Calculated properties

Compound & Symmetry & Case & Method & Remark & Result \\
\hline
elementary step CH$_{2}$CH(CH$_{2}$)O* + * → CH$_{2}$CHCH$_{2}$* + O* on Rh(100) & - & - & optB88-vdW//rev-vdW-DF2 & not checked against measurements & reaction energy (each species adsorbed separately) -0.59 eV \\
amorphous In-Ga oxide (In:Ga = 3:1) & - & O atom (bonded to 4 In; to 3 In without the defect; 2.54 Å from the defect) at interstitial H (charge -1; as H on metal; nearest metals In at 1.8 Å, In at 2.0 Å, Ga at 2.9 Å, In at 3.1 Å and In at 3.3 Å) & r²SCAN & not checked against measurements; a learned potential made the glass; usually not the lowest form at this charge; without the cell's charged background, about 0.2 eV higher per unit of positive charge; with the core hole its sign may differ & initial-state O 1s binding-energy shift (relative to its element's mean in the defect-free film) -0.39 eV; initial-state O 1s binding-energy shift (relative to the same atom without the defect) -0.22 eV \\
4H-SiC & P63mc & P on C's site next to P on Si's site, 4H polytype, charge +1, spin 1/2, on the hexagonal site of C and the quasi-cubic site of Si, about Cs symmetry, nucleus: Si with 4 C at 1.88 to 1.90 Å, 2.78 Å from the atom with the most spin & HSE06 & this charge is never the stable one; rough, as it's sensitive to the k-mesh; the isotropic part lacks core polarization & principal ²⁹Si hyperfine value (smallest in size) -0.08 MHz; principal ²⁹Si hyperfine value (middle in size) -0.19 MHz; principal ²⁹Si hyperfine value (largest in size) -4.09 MHz \\
chlorine-passivated α-Al$_{2}$O$_{3}$(0001), 5.1 terminal Cl + 5.1 bridging OH per nm² & - & surface O atom (bonded to 3 Al, and to Al of the adsorbate; 2.7 Å below the adsorbate-free surface's top heavy atom) beside the adsorbed product of the step O-H* + AlMe2(OiPr) → O-AlMe(OiPr)* + CH4, adsorbate coverage of 0.73 per nm² & PBEsol ΔSCF on r2SCAN+rVV10 geometries & its lab check passed, but had no case like this; the product may have lower forms & core-level O 1s binding energy (from the vacuum level of the adsorbate-free surface, calibrated to one measured line) 538.13 eV; core-level O 1s binding-energy shift (relative to the substrate's own line) 0.08 eV \\
SiO$_{2}$ glass of ordinary density modelled by the bond-switching method & - & one HF molecule, at one cell's bottleneck, in a ring of 8 Si and 8 O atoms, centred 2.02 Å from the nearest atom of the undisturbed glass, closest contact H to O 1.50 Å & r2SCAN on r2SCAN+rVV10 geometries & not checked against measurements; the glass is a bond-switching model & barrier to permeation (highest point of the easiest path through the glass, relative to the free gas) 0.35 eV; barrier to diffusion (highest point of the easiest path through the glass, relative to the lowest site) 0.79 eV \\
O interstitial defect near the Al$_{2}$SiO$_{5}$–GaN(0001) interface & - & 1.3 Å into the amorphous Al2SiO5 from interface 2, the N face, (000-1), of GaN against Al2SiO5, bonded to 2 Al + 1 Si at charge +2, bonded to 3 Al at charge -2, Fermi level at the VBM of GaN, against O2 molecules & HISS & one site in one model; includes a wider rearrangement of the stack; its depth differs with its charge; not checked against measurements & formation energy (charge -2) 3.66 eV \\
monoclinic zirconium oxide & P2$_{1}$/c & $\mathrm{Au_{Zr}}$, spin state with total moment 1 μB for defect charge 0 and 0 μB for defect charge -1 & DD-r2SCAN & one charge is never the lowest (negative U); such values missed their lab check & vertical emission energy if radiative (electron capture at charge 0) 2.99 eV; vertical photoionization energy (electron release from charge -1) 5.80 eV \\
freestanding (101)-oriented monoclinic HfO$_{2}$ (P21/c) thin film with a thickness of 8 cation layers & - & with 3 adsorbed H$_{2}$O per face in a 41 Å² surface unit cell & r2SCAN on r2SCAN+rVV10 geometries & not checked against measurements; sensitive to the arrangement of H & magnitude of the difference between its faces' vacuum levels 0.00 eV \\